According to PET-OMat-S (machine-learned potential), a neutral In-site vacancy in ordered In0.75Ga0.25N in P-43m, #215 (32-atom cell, from the pure elements) has a formation energy E_f of 5.8 eV.